In3AlN4 (Pmmm) was studied in MACE-MPA-0 (machine-learned potential), where its B$_0$ equals 188 GPa.
Ni2Al5 (R-3m) was studied in MACE-MPA-0 (machine-learned potential), where its B$_0$ equals 98 GPa.
Within PBE, LiCuIn4 (I422) is found to have a B$_0$ of 46 GPa.
VFe$_2$Co (P4/mmm) was studied in PBEsol (remark: doubtful), where its B$_0$ equals 213 GPa.
Within PBE, K$_5$Ca$_2$P$_3$ (I4/mmm) is found to have a B$_0$ of 22 GPa.
Within MACE-MPA-0 (machine-learned potential), YGe$_2$TaO$_8$ (I$\bar{4}$m2) is found to have a B$_0$ of 186 GPa.
Within PET-OMat-S (machine-learned potential), Fe$_3$NiP$_2$ (Pmn2$_1$) is found to have a B$_0$ of 211 GPa.
Within PET-MAD-S 1.6+D3(BJ) (machine-learned potential), bulk Janus 3R-MoSeS is found to have a B$_0$ of 46 GPa.
Within SevenNet-0 (machine-learned potential), Be$_4$SiGe$_3$As$_4$P$_4$ (Cm) is found to have a B$_0$ of 68 GPa.
Within PBE, In$_2$AlGaO$_6$ (R3) is found to have a B$_0$ of 178 GPa.
K$_2$Ag$_2$TiTe$_4$ (P4$_2$/mcm) was studied in PET-OMat-S+D3(BJ) (machine-learned potential), where its B$_0$ equals 25 GPa.
Within LDA, ordered Cs$_{0.25}$Rb$_{0.75}$Au (P4/mmm) is found to have a B$_0$ of 22 GPa.